Simulation summary

Pt_Pd (site 2 of 5) in intermetallic ScNbPd14 (#123) (substituted fraction x = 1/28) was studied in DFT (PBEsol), where its mean density of states in a window of roughly ±0.4 eV centred on E_F equals 1.008 states/eV per atom.
MoS3SeV (#8) was studied in r2SCAN+D3(BJ), where its average interlayer distance d equals 6.109 angstrom.
In_Pt (next to 3 S and 3 Se) in a sheet of Pt3S4Se4V (substituted fraction x = 1/9) was studied in HISS, where its calculated highest occupied to lowest unoccupied eigenvalue gap equals 0.585 eV, its net spin magnetisation per cell equals 2 Bohr magnetons and its max. atomic spin moment m_s equals 1.274 Bohr magnetons.
Within r2SCAN+SOC, neutral Vac_Y in yttrium iron aluminum germanide (Y2FeAl4Ge2) (#139) (36-site supercell) is found to have a mean density of states in a window of roughly ±0.4 eV centred on E_F of 0.417 states/eV per atom.
Within vdW-DF-C09, a thin (10-10)-oriented layer of intermetallic MgRh2 (roughly 13 Å in thickness, outermost Mg sites occupied by Al) is found to have a mean density of states in a window of roughly ±0.2 eV centred on E_F of 0.775 states/eV per atom.
Ca_Ag in intermetallic AgSnBi (#216) (substituted fraction x = 1/8) was studied in DFT (r2SCAN), where its mean density of states in a window of roughly ±0.4 eV centred on E_F equals 0.347 states/eV per atom.
Nb_Mo in molybdenum gallium silicide (Mo6GaSi) (#200) (substituted fraction x = 1/24) was studied in DFT (PBEsol), where its mean density of states in a window of roughly ±0.4 eV centred on E_F equals 0.455 states/eV per atom.
Within r2SCAN+D3(BJ)-ATM, As2Ga5P3 (#8) (remark: doubtful: it includes the strain energy of another functional's geometry) is found to have a formation energy of -0.49 eV atom⁻¹.
Within HSE12, Zr_Ba in BaNiO3 (barium nickelate) (#186) (substituted fraction x = 1/6) is found to have a calculated largest eigenvalue gap in the neighborhood of the Fermi level of 2.403 eV, a calculated highest occupied to lowest unoccupied eigenvalue gap of 0.369 eV, a net spin magnetisation per cell of 2 Bohr magnetons and a max. atomic spin moment m_s of 0.876 Bohr magnetons.
Within hybrid DFT (HSE06), the (10-10) surface of Y3Sb2S (P-3m1) (3.6 Å film) (remark: doubtful: it includes the strain energy of another functional's geometry) is found to have a surface formation energy of 1.30 J/m^2.
The (110) surface plane of intermetallic MgNbCo2 (#225) (6.3 Å thick film) was studied in hybrid DFT (HSE06) (remark: doubtful: it includes the strain energy of another functional's geometry), where its surface formation energy equals 1.80 J/m^2.
Within hybrid DFT (HSE06), a thin (001)-oriented layer of intermetallic Mn2Zn5 (film thickness ca. 10 Å, Miller–Bravais indices {11-23} in the hexagonal parent, Cr substitution at the outermost Mn positions) is found to have a net magnetization of 1.19 μB per atom.
The (001) surface plane of AsIrTe (#198) (15.4 Å thick film) was studied in DFT (PBEsol), where its surface formation energy equals 1.26 J/m^2.
Within HSE06+D3(BJ), a neutral Se vacancy (site 3 of 4) in In2GaSe2S (P3m1) (36-atom cell, from the pure elements) (remark: doubtful: it includes the strain energy of another functional's geometry) is found to have a ΔE_f of 3.49 eV.
intermetallic Ba3ScAlBi4 (#8) was studied in DFT (r2SCAN), where its mean interatomic distance between scandium and its 4 nearest neighbouring atoms equals 2.920 angstrom and its mean interatomic distance between aluminum and its 4 nearest neighbouring atoms equals 2.901 angstrom.
Within PBEsol+D3(BJ), the (001) surface plane of calcium bismuth oxide (CaBi2O4) (#12) (18.3 Å thick film) (remark: doubtful: it includes the strain energy of another functional's geometry) is found to have a surface formation energy of 0.51 J/m^2.
In_Sb in zirconium platinum antimonide (Zr6PtSb2) (#157) (substituted fraction x = 1/12) was studied in hybrid DFT (HSE06), where its mean density of states in a window of roughly ±0.4 eV centred on E_F equals 0.534 states/eV per atom.
An isolated sheet of CF2Sc2 (#164) (1-layer-thick film) was studied in r2SCAN+D3(BJ), where its cleavage energy E_cl equals 0.51 J/m^2.
C2N2Nb3Zr (#123) was studied in DFT (PBEsol), where its mean density of states in a window of roughly ±0.2 eV centred on E_F equals 0.392 states/eV per atom, its arithmetic mean of the Voigt and Reuss shear moduli equals 186.2 GPa, its Young's modulus E in the Hill approximation equals 464.3 GPa, its elastic constant C11 equals 546.7 GPa, its elastic constant C12 equals 270.8 GPa and its elastic constant C13 equals 125.9 GPa.
A neutral Se vacancy in IrGeSe (P-1) (36-atom cell) was studied in DFT (r2SCAN), where its mean outward displacement of first-shell atoms from the defect site equals 0.060 angstrom and its displacement d_max of the most displaced host atom equals 0.191 angstrom.
A neutral Sb vacancy (site 2 of 2) in Sr8BiSb5 (I-4) (28-atom cell) was studied in r2SCAN+SOC, where its mean density of states in a window of roughly ±0.4 eV centred on E_F equals 0.354 states/eV per atom.
In_Hg in rubidium sodium mercury fluoride (Rb2NaHgF6) (#225) (substituted fraction x = 1/4) was studied in DFT (r2SCAN), where its ΔE_sub equals -6.78 eV.
Pb4S2Se (#12) was studied in HISS (remark: doubtful: it includes the strain energy of another functional's geometry), where its ΔE_mix vs. R-3m Pb4S3 and R-3m Pb4Se3 equals 1.062 meV atom⁻¹.
The (10-10) surface plane of intermetallic Ca3PtAl3Sn2 (#189) (12.5 Å thick film) was studied in vdW-DF3-opt1 (remark: doubtful: it includes the strain energy of another functional's geometry), where its surface formation energy equals 1.01 J/m^2.
A sheet of In2HfSe3 (P21/m) (1 layer) was studied in rVV10, where its ionisation energy equals 4.28 eV.
The (100) surface plane of intermetallic TiNb (#129) (13.0 Å thick film) was studied in DFT (r2SCAN), where its surface formation energy equals 2.06 J/m^2.
Within r2SCAN+SOC, HfS2SnTe2 (#8) is found to have a mean density of states in a window of roughly ±0.4 eV centred on E_F of 0.264 states/eV per atom.
Ba2Ca2CoMnN4 (#8) was studied in PET-OMat-S (machine-learned potential), where its formation energy equals -0.66 eV atom⁻¹.
The (10-10) surface of EuHgPb (P63mc) (8.6 Å film) was studied in DFT (PBEsol) (remark: doubtful: the average over energy may be far from the value at the Fermi level itself, and can even change the other way), where its mean density of states in a window of roughly ±0.2 eV centred on E_F equals 1.373 states/eV per atom and its near-E_F spin polarization equals 72.12 %.
Ge substituting for As (5-fold site) in Ba2Ag4SbAs3 (C222) (1 in 9) was studied in DFT (r2SCAN), where its mean density of states in a window of roughly ±0.4 eV centred on E_F equals 0.322 states/eV per atom.
Within HSE03, the (010) surface plane of FInO3Se (#11) (10.2 Å thick film) is found to have a conduction band minimum below the vacuum level of 3.80 eV.
A neutral Ir vacancy in Ir2AuZn3 (Cmmm) (24-atom cell, from the pure elements) was studied in PET-MAD-S 1.6 (machine-learned potential), where its ΔE_f equals 0.40 eV.